Crystal	Case	Theory	Remark	Result
H interstitial solute at the Sigma 5 (210) symmetric tilt grain boundary with tilt axis [001] in CsCl-type RuAl	most energetically favourable interstice, solute density of one atom per 1.19 nm²	r²SCAN	not checked against measurements	E_segr vs interstitial solute in bulk RuAl (<0 = bound) -0.41 eV
interstitial H at the metastable form of the coincidence interface of RuAl(110) with O-terminated α-quartz SiO2(0001)	area per solute 1.26 nm², supercell with 10:6 surface cells, rotation angle 0°, in-plane strains in SiO2 of 1.1% and -1%	PBEsol	not checked against measurements; an idealized interface, with no sites tried inside the SiO2; the partner has distorted; the clean interface may be only metastable; the interface was relaxed in a higher electronic state	segregation energy at the most stable site, relative to an interstitial site in bulk RuAl (negative = favourable) -1.13 eV
B interstitial at the coincidence-site-lattice interface between RuAl(110) and N-terminated TiN(111)	most stable interstitial site, one solute atom per 1.64 nm², matched at 13:21 surface cells, rotated by 11.3°, TiN strained by 1.7% and -1.2%	r²SCAN	not checked against measurements; an idealized interface, with no sites tried inside the TiN	E_segr vs interstitial solute in bulk RuAl (<0 = bound) -0.81 eV